Computed values

hydroxylated α-quartz SiO2(0001) with 9.7 geminal Si–OH per nm², band of the O-H stretch of hydrogen-bonded OH bonded to Si (the higher in wavenumber of 2 such; one mode per cell) at the reacting site before the step O-H* + SiMe3(NMe2) → O-SiMe3* + HNMe2, 1.4 nm² cell; rev-vdW-DF2 (remark: not checked against measurements); surface-normal component of the infrared intensity per cell: 0.0 km/mol
hexagonal-phase La2O3(0001), bare, band of the Hf-O stretch of O bonded to Hf and three La (mixed with the La-O stretch of O bonded to Hf and three La; Hf-O stretch of O bonded to Hf and two La; one mode per cell) at the reacting site after the step HfCl4 → HfCl3* + Cl*, 1.2 nm² cell; r2SCAN+rVV10 (remark: not checked against measurements; other bonds also changed, which the equation doesn't show; the product may have lower forms); surface-normal component of the infrared intensity per cell: 24 km/mol
a-InGaZnO4 (6.9 OH/nm²), band of the O-H stretch of hydrogen-bonded OH bonded to Ga (one mode per cell) at the reacting site before the step O-ZrCl3* + H2O → O-ZrCl2(OH)* + HCl (earlier: ZrCl4 binds at O-H and loses Cl as HCl), 1.2 nm² cell; DFT-PBEsol (remark: not checked against measurements; one small patch, and a learned potential made the glass; other bonds also changed, which the equation doesn't show; rough, from few k-points); IR band intensity per simulation cell (sum over both field directions parallel to the surface): 650 km/mol
bare monoclinic ZrO2(-111), band of the antisymmetric deformation of CH3 bonded to Si (mixed with the antisymmetric deformation of CH3 bonded to N; 7 modes per cell) at the reacting site after the step SiMe3(NMe2) → SiMe3* + NMe2*, 1.3 nm² cell; DFT-PBEsol (remark: not checked against measurements; the product may have lower forms); surface-normal component of the infrared intensity per cell: 7.1 km/mol
amorphous Al2O3 with 7.2 OH per nm², band of the O-H stretch of OH bonded to two Al (the lower in wavenumber of 2 such; one mode per cell), 1.1 nm² cell; r2SCAN+rVV10 (remark: not checked against measurements; one small patch, and a learned potential made the glass); surface-normal component of the infrared intensity per cell: 37 km/mol
bare Ru(0001), band of the Ru-C stretch of C bonded to O and Ru (2 modes per cell) at the reacting site after the step W(CO)5* → W(CO)4* + CO* (earlier: W(CO)6 dissociates at its bond to CO), 1.0 nm² cell; rev-vdW-DF2 (remark: not checked against measurements; the product may have lower forms); surface-normal component of the infrared intensity per cell: 2.3 km/mol
clean W(110), band of the skeletal bend at N bonded to two C and two W (mixed with the skeletal bend at W bonded to N and 10 W; the 3rd highest in wavenumber of 3 such; one mode per cell) at the reacting site after the step SiMe3(NMe2) → SiMe3* + NMe2*, 1.1 nm² cell; DFT-PBEsol (remark: not checked against measurements; the product may have lower forms); surface-normal component of the infrared intensity per cell: 0.0 km/mol
hydroxylated m-HfO2(-111) with 2.3 terminal and 2.3 bridging OH groups per nm², band of the C-C stretch of CH bonded to two C and Ru (mixed with the bend of CH bonded to two C and Ru; the higher in wavenumber of 2 such; 2 modes per cell) at the reacting site after the step O-H* + RuCp2 → O-Ru(C5H5)* + CpH, 1.3 nm² cell; DFT-PBEsol (remark: not checked against measurements; the product may have lower forms); surface-normal component of the infrared intensity per cell: 0.2 km/mol
β-Si3N4(0001) with 6.0 NH2 and 6.0 NH per nm², band of the scissor of NH2 bonded to Hf and N (mixed with the scissor of NH2 bonded to Hf and Si; one mode per cell) at the reacting site after the step N-HfCl3* + N2H4 → N-HfCl2(NHNH2)* + HCl (earlier: HfCl4 binds at N-H and loses Cl as HCl), 1.5 nm² cell; r2SCAN+rVV10 (remark: not checked against measurements; the product may have lower forms); surface-normal component of the infrared intensity per cell: 7.3 km/mol
otherwise H-covered Si(111), band of the Si-B stretch of BH3 bonded to Si (one mode per cell) at the reacting site after the step B2H6(g) → BH3* + BH3(g) (at two neighbouring top atoms (bare Si and bare Si)), 1.2 nm² cell; r2SCAN+rVV10 (remark: not checked against measurements; the product may have lower forms); surface-normal component of the infrared intensity per cell: 2.9 km/mol
bare Mo(110), band of the torsion of CH3 bonded to C (one mode per cell) at the reacting site after the step Ru(dmbd)(CO)3 → Ru(dmbd)(CO)2* + CO* (dmbd = 2,3-dimethylbutadiene), 1.1 nm² cell; r2SCAN+rVV10 (remark: not checked against measurements; the product may have lower forms); surface-normal component of the infrared intensity per cell: 0.0 km/mol
clean Ir(111), band of the antisymmetric C-H stretch of CH3 bonded to N (the 3rd highest in wavenumber of 3 such; 2 modes per cell) at the reacting site after the step Ti(NMe2)4 → Ti(NMe2)3* + NMe2*, 1.0 nm² cell; rev-vdW-DF2 (remark: not checked against measurements; the product may have lower forms); surface-normal component of the infrared intensity per cell: 0.3 km/mol
hydroxylated MgO(111), with 13.1 bridging OH per nm², band of the O-H stretch of weakly hydrogen-bonded OH bonded to Hf and three Mg (the higher in wavenumber of 2 such; one mode per cell) at the reacting site after the step O-H* + Hf(NMe2)4 → O-Hf(NMe2)3* + HNMe2, 0.9 nm² cell; DFT-PBEsol (remark: not checked against measurements; the product may have lower forms; rough, from few k-points); IR band intensity per simulation cell (sum over both field directions parallel to the surface): 74 km/mol
bare Rh(111), band of the rock of CH3 bonded to N (the 3rd highest in wavenumber of 3 such; one mode per cell) at the reacting site before the step NMe2* + H* → HNMe2 (earlier: HNMe2 dissociates at a bond to H), 1.0 nm² cell; r2SCAN+rVV10 (remark: not checked against measurements); surface-normal component of the infrared intensity per cell: 0.0 km/mol